A (110)-oriented surface of monoclinic FeCo4Ni8 (C2/m) (9.5 Å thin film) was studied in EAM (force field), where its surface formation energy equals 2.2 J/m^2.

The (110) surface of Ba4Mg5Y (P4/mmm) (8.7 Å film) was studied in r²SCAN, where its surface formation energy equals 0.5 J/m^2.

A (100)-oriented surface of triclinic InAlSe2 (P-1) (14.8 Å thin film) was studied in r²SCAN (remark: doubtful: it includes the strain energy of another functional's geometry), where its surface formation energy equals 0.5 J/m^2.

A (101)-oriented surface of tetragonal Rh4Pt5Zn (P4/mmm) (8.1 Å thin film) was studied in GGA-PBEsol, where its surface formation energy equals 2.4 J/m^2.

The (110) surface of Co2ZnSi (P4/mmm) (3.8 Å film) was studied in HSE (remark: doubtful: it includes the strain energy of another functional's geometry), where its surface formation energy equals 2.2 J/m^2.

Within GGA-PBEsol, a (110)-oriented surface of cubic PdCuAl2 (Fm-3m) (6.4 Å thin film) is found to have a surface formation energy of 1.3 J/m^2.

The (0001) surface of Ag2ZrCl6 (R-3) (11.7 Å film) was studied in PET-MAD-S 1.6 (machine-learned potential), where its surface formation energy equals 0.0 J/m^2.

The (001) surface of Ag4Al7 (C2/m) (19.7 Å film) was studied in HSE (remark: doubtful: it includes the strain energy of another functional's geometry), where its surface formation energy equals 1.0 J/m^2.

Within r²SCAN, a (100)-oriented surface of monoclinic Pd4AuSn (C2/m) (4.2 Å thin film) is found to have a surface formation energy of 1.5 J/m^2.

The (100) surface of MnFeCoNi (I-4m2) (6.9 Å film) was studied in MEAM (force field), where its surface formation energy equals 2.0 J/m^2.

A (010)-oriented surface of monoclinic Cd3SeTe2 (Cc) (6.7 Å thin film) was studied in bond-order (force field), where its surface formation energy equals 0.6 J/m^2.

A (0001)-oriented surface of D024 ZrPt3 (P6_3/mmc) (6.9 Å thin film) was studied in r2SCAN+D3(BJ)+SOC (remark: doubtful: it includes the strain energy of another functional's geometry), where its surface formation energy equals 2.5 J/m^2.

Within MACE-MPA-0+D3(BJ) (machine-learned potential), a (11-20)-oriented surface of rhombohedral ScCuOS (R-3m) (5.4 Å thin film) is found to have a surface formation energy of 1.3 J/m^2.

A (010)-oriented surface of orthorhombic TlGaO2 (Ima2) (4.0 Å thin film) was studied in LDA (remark: doubtful: it includes the strain energy of another functional's geometry), where its surface formation energy equals 1.0 J/m^2.

Within vdW-DF-cx, a (001)-oriented surface of cubic RhAsTe (P2_13) (12.3 Å thin film) (remark: doubtful: it includes the strain energy of another functional's geometry) is found to have a surface formation energy of 1.2 J/m^2.

A (100)-oriented surface of tetragonal Zr2InAl (I-4m2) (10.4 Å thin film) was studied in TM (remark: doubtful: it includes the strain energy of another functional's geometry), where its surface formation energy equals 1.9 J/m^2.

Within HSE, a (100)-oriented surface of tetragonal plutonium oxide chloride (P4/nmm) (3.9 Å thin film) (remark: doubtful: it includes the strain energy of another functional's geometry) is found to have a surface formation energy of 0.3 J/m^2.

Within vdW-DF, a (010)-oriented surface of monoclinic InGa2P2Sb (Cm) (4.1 Å thin film) (remark: doubtful: it includes the strain energy of another functional's geometry) is found to have a surface formation energy of 0.5 J/m^2.

A (100)-oriented surface of tetragonal Mg2LaInSi (I4mm) (4.4 Å thin film) was studied in AM05 (remark: doubtful: it includes the strain energy of another functional's geometry), where its surface formation energy equals 1.1 J/m^2.

A (11-20)-oriented surface of rhombohedral copper chromium disulfide (R3m) (6.9 Å thin film) was studied in SevenNet-l3i5 (machine-learned potential), where its surface formation energy equals 0.5 J/m^2.

Within r2SCAN+SOC, a (001)-oriented surface of cubic SrPdP (P2_13) (9.5 Å thin film) (remark: doubtful: it includes the strain energy of another functional's geometry) is found to have a surface formation energy of 1.0 J/m^2.

Within r2SCAN+rVV10, the (010) surface of Y2PdAuAl4 (Amm2) (8.7 Å film) is found to have a surface formation energy of 1.7 J/m^2.

A (001)-oriented surface of tetragonal ZrIn2 (I4_1/amd) (13.6 Å thin film) was studied in LDA (remark: doubtful: it includes the strain energy of another functional's geometry), where its surface formation energy equals 1.3 J/m^2.

Within GGA-PBEsol, a (010)-oriented surface of orthorhombic Ba3MgGe2 (Ibam) (23.0 Å thin film) is found to have a surface formation energy of 0.4 J/m^2.